r²SCAN on HSE06 geometries gives the La-Ta pair (La_{Hf}–Ta_{Hf}) in ZrHfO4 (Pc, no. 7) (polar orthorhombic phase, Hf and Zr in alternate (001) planes, charge +1, spin 1/2, about C1 symmetry, nucleus: Hf with 7 O at 2.03 to 2.26 Å, 2.1 Å from the atom with the most spin) (remark: a lower, rearranged state exists) a net spin within the atom's Voronoi cell of -0.011 electrons.

r2SCAN gives a Zn atom (bonded to 4 O; to 5 O without the defect; 2.28 Å from the defect) at an O vacancy holding two H (charge +2; as one H on metal and a hydroxyl; the missing O was bonded to 3 In and 1 Zn; nearest metals In at 2.0 Å, Zn at 2.3 Å, In at 2.4 Å, In at 2.8 Å and Zn at 2.8 Å) in amorphous In-Ga-Zn oxide (In:Ga:Zn = 2:1:3) (remark: such values missed their lab check; a learned potential made the glass) an electric quadrupole interaction constant C_Q(⁶⁷Zn) of -19.8 MHz and an asymmetry parameter η of the electric field gradient tensor of 0.21.

r2SCAN predicts that substitutional Sn on the Ti site in amorphous Ti47N33O20 (averaged over sites) (remark: a learned potential made the glass) has a q_Bader(Sn) of 0.67 e, a Bader volume of Sn of 17.5 Å³, a local magnetic moment of Sn of 0 Bohr magnetons and a dNN of Sn of 2.18 angstrom.

r²SCAN molecular dynamics predicts that one impact of a neutral 50 eV Ar atom on bare Ru(0001) slab (0° off-normal, 0 K slab, initial line of flight 0.77 Å from Ru in the top layer and 1.30 Å from Ru at z = 2.0 Å, depth z positive into the slab from the outermost host atom) (remark: one trajectory, not a mean) has a rise in potential energy 24.4 fs into the simulation of 19.71 eV, a rise in potential energy 31.5 fs into the simulation of 18.19 eV, a rise in potential energy 48.6 fs into the simulation of 13.56 eV, a rise in potential energy 63.4 fs into the simulation of 17.81 eV, a rise in potential energy 70.6 fs into the simulation of 17.76 eV and a rise in potential energy 85 fs into the simulation of 18.65 eV.